DFT results

We ran DFT-PBEsol on CrSc₃N (No. 2) and found that its density is 4.03 g/cm³, its energy above competing phases is 240 meV/atom and its states at Fermi level is 0.90 per eV per atom.
We ran r2SCAN+U on double perovskite IrCoLa₂O₆ and found that its density is 8.25 g/cm³ and its energy above competing phases is -9 meV/atom.
We ran G0W0's levels and their symmetry (from r2SCAN, with HSE06's spin-orbit coupling) on Pb₂Mg₃Na₂ (No. 72) (start: r²SCAN) and found that its margin of the class by G0W0 is 0.36 eV and its inversion energy by G0W0 (negative if inverted) is -0.36 eV.
We ran r2SCAN+rVV10 on AgAsSe₃ (No. 12) and found that its volume is 24.1 Å³/atom.